Calculated properties

[r2SCAN+rVV10] NaCl-type AlN with 8.33% Ga and 8.33% La substitution on the cation sublattice, zero pressure, one Al40Ga4La4N48 SQS (remark: not checked against measurements): a lattice parameter = 4.210 Å
[r2SCAN+rVV10] Zn-substituted BaZrO3 perovskite (1 Zn replacing Zr, 1 O vacancy, 8-f.u. cell), minimum-energy configuration among those sampled, fully optimized, Cm symmetry, a ≤ b ≤ c in pseudocubic notation (remark: not checked against measurements; its symmetry isn't settled): unit cell parameter a = 4.175 Å, b lattice parameter = 4.175 Å, lattice constant c = 4.193 Å, volume per formula unit = 73.08 Å3, average inter-octahedral bond angle at the shared anions = 175.6 deg